First-principles data

Crystal, Case, Theory, Remark, Result
F on N's site with added H near the interface of SiO2 on the polar faces of GaN, "depth 3.2 Å in the GaN, Ga-polar (0001) face against SiO2, interface 1", DFT-HSE06, one site in one model; an unsure charge correction; its depth differs with its charge; this method missed its lab check, transition level above valence band of GaN (+3/+1) 1.57 eV
H interstitial at Si3N4/polar GaN interfaces, "5.0 Å into amorphous Si3N4 from interface 1, Ga face (0001) of GaN against Si3N4, bonded to 1 N at charge +1 and to 1 Si at charge -1", DFT-r2SCAN, one site in one model; one charge is only metastable; its depth differs with its charge; the same calculation in HSE06 missed its lab check, transition level above valence band of GaN (+1/0) 3.92 eV; transition level above valence band of GaN (+1/-1) 2.44 eV